Computed values

Crystal	Space group	Case	Method	Result
Ba3ZrTi2O9	P-3m1	+1.5% shear strain between [0001] and [1-100]	rigid-ion Morse (force field)	strain energy per atom 0.761 meV per atom; stress in shear 1.211 GPa
SnSSe	-	sheet, +1.2% biaxial strain in its plane	PBE+D3(BJ)	strain energy per atom 2.529 meV per atom; avg. in-plane σ$_{2D}$ (tension > 0) 0.953 N/m
Cu$_2$CdSnO$_4$	No. 12	+0.75% biaxial strain in the (001) plane	DFT (PBE)	strain energy per atom 0.867 meV per atom; mean in-plane stress σ$_∥$ (positive = tensile) 1.557 GPa
FeCoB	No. 57	+1.5% uniaxial strain along [001]	MACE-MPA-0 (machine-learned potential)	strain energy per atom 1.894 meV per atom; uniaxial stress σ (positive in tension) 4.611 GPa